Calculated properties

Ca2OsBiO6 in R-3 by hybrid DFT (HSE06) -> energy at which optical absorption first reaches 10 per micrometre 2.660 eV, R(589 nm) 19.93 %, refractive index at a wavelength of 589 nm 2.612, refractive index at a wavelength of 193 nm 2.262, k at 193 nm 1.151